Calculated properties

r2SCAN+rVV10 run on bare (0001) face of ruthenium, H2O adsorbed on a full inhibitor layer of CF3COOH (bound by CF3COOH → C2O2F3* + ½ H2; 6.3 per nm²), cell footprint 1.57 nm² finished: nearest-neighbor distance from the molecule's O to surface Ru = 2.14 Å, nearest-neighbor distance from the molecule's H to surface O = 1.74 Å, total Bader charge of the adsorbed molecule = 0.12 e